Simulation summary

Rb2KCu2Br7 (space group I4/mmm) by r2SCAN+rVV10 → theoretical band gap 0.00 eV
AlAu₃ (space group C2/m, no. 12) by HSE06 → theoretical band gap 0.00 eV